Computed values

Calculations on W3Mo3Al2 (space group R32) with r²SCAN yield a Bader partial charge averaged over W sites of -0.72 e, a Bader partial charge averaged over Mo sites of -0.24 e and a Bader partial charge averaged over Al sites of 1.44 e. Calculations on La3Co2In3 (space group No. 12) with r²SCAN yield a ratio of absorption cross-section to particle volume for a small sphere suspended in water at wavelengths of 400 to 700 nm of 15 μm²/μm³ and a ratio of absorption cross-section to particle volume for a small sphere suspended in water at wavelengths of 700 to 1350 nm of 5.5 μm²/μm³. With r²SCAN, we obtain for the 99Ru Mössbauer spectrum of SmRu2Si2 (space group I4/mmm) an isomer shift (IS) at the Ru site relative to Ru metal of -0.29 mm/s, an electric quadrupole interaction parameter eQV_zz for ruthenium of 0.46 mm/s, a ruthenium electric field gradient (V_zz) of 5.99 ×10²¹ V/m² and an electric field gradient asymmetry η at the ruthenium nucleus of 0.00. Calculations on scandium monotelluride (space group No. 129) with r2SCAN+rVV10 yield a (ρλ)_max (worst transport axis) of 52.0 ×10⁻¹⁶ Ω m². Calculations on Zr2Ni2IrPtAl2 (space group P-4m2) with r²SCAN yield a Fermi-level DOS including spin-orbit effects of 0.36 per eV per atom and a cohesive energy including spin-orbit coupling of 5.70 eV atom⁻¹. Calculations on Mg5CuAu4 (space group P4/mmm) with r²SCAN yield a volume per atom of 17.1 Å3/atom. Calculations on Mg8In (space group No. 139) with r²SCAN yield a real part of the dielectric function at 633 nm of -33 and a dielectric loss factor ε″ at 633 nm wavelength of 13. Calculations on TiTaBi (space group P4/nmm) with r2SCAN+rVV10 yield a Ti-3d N(E_F) per eV per Ti atom of 1.22, a Ta-5d N(E_F) per eV per Ta atom of 0.62, a Bi-6s N(E_F) per eV per Bi atom of 0.028 and a Bi-6p N(E_F) per eV per Bi atom of 0.35. With r²SCAN, we obtain for NbCuGaAl (space group No. 47) an unscreened intraband plasma energy of 4.84 eV, a minimum Drude plasma frequency over polarization directions of 4.74 eV, a lowest volume plasmon energy E_p of 17.21 eV, an α_s (opaque sample) of 51 %, a daylight transmittance of a 10 nm film of 28 % and a bandwidth of hyperbolic dispersion of 0.00 eV. With r²SCAN, we obtain for UNi2Al3 (space group No. 191) an Al quadrupolar coupling constant C_Q (absolute value) of 5.77 MHz and a highest NQR transition frequency for Al of 1.72 MHz. Calculations on NiU2O6 (space group No. 150) with r2SCAN+U yield an electron density-of-states effective mass of 16 m_e, a 300 K effective density of conduction-band states N_C of 1.6e+21 cm⁻³, a gap to the next-higher conduction band in the same spin channel of 0.00 eV, an energy offset to the CBM of the other spin channel of 0.01 eV, a valence-band density-of-states effective mass of 22 m_e and an effective valence band density of states (300 K) of 2.7e+21 cm⁻³. With r2SCAN+U, we obtain for sodium hexachlorotitanate(III) (space group No. 14) a net magnetic moment μ of 0.10 μB/atom. With r²SCAN, we obtain for Bi2PtO4 (space group P4/ncc) a second-order elastic constant C11 of 61.1 GPa, a second-order elastic constant C12 of 61.1 GPa, a second-order elastic constant C13 of 39.3 GPa, a second-order elastic constant C33 of 73.0 GPa, a second-order elastic constant C44 of 20.6 GPa and a second-order elastic constant C66 of 65.0 GPa. Calculations on BiInCl4 (space group No. 15) with r2SCAN+rVV10 yield an E_form of -1.11 eV atom⁻¹. Calculations on CsRbLi4Sb2 (space group No. 25) with r2SCAN+rVV10 shifted to the HSE06 gap yield a long-wavelength index of refraction of 2.47, a high-frequency dielectric constant of 6.10, a n(589 nm) of 3.02, a Δn (long-wavelength limit) of 0.041, a birefringence at a wavelength of 589 nm of 0.290 and an E_onset (direct absorption, α = 1/μm) of 1.93 eV. With r²SCAN, we obtain for LiCaP3O9 (space group No. 2) a second-order elastic constant C11 of 179 GPa, a second-order elastic constant C12 of 37.7 GPa, a second-order elastic constant C13 of 29.3 GPa, a second-order elastic constant C22 of 104 GPa, a second-order elastic constant C23 of 23.8 GPa and a second-order elastic constant C33 of 81.8 GPa.